Simulation summary

We ran PBEsol ΔSCF on r²SCAN+rVV10 geometries on an F atom (bonded to S; 2.4 Å above the adsorbate-free surface's top heavy atom; one of 2 alike) of intact adsorbed SF4 on monoclinic HfO₂(1̄11) hydroxylated to 2.3 bridged and 2.3 terminal OH groups/nm² (surface coverage 0.76 nm⁻²) (remark: its lab check passed, but had no case like this; partly dissociated, with a bond stretched by over 18%; at best metastable, as a reacted form is lower) and found that its BE(F 1s) relative to E_vac of the surface prior to adsorption (single-line experimental calibration) is 692.77 eV.
When an F atom (in F5W; bonded to W; F-W 1.89 Å; one of 4 alike) of the adsorbed product of the step WF6 → WF5* + F* on pristine GaAs(110) (surface coverage 0.74 nm⁻²) is calculated with r²SCAN ΔSCF on r²SCAN+rVV10 geometries (remark: its lab check passed, but had no case like this; the product may have lower forms; less sure, as electrons probably drifted into a level that the hole pulls down), the BE(F 1s) relative to E_vac of the surface prior to adsorption (single-line experimental calibration) is 690.15 eV.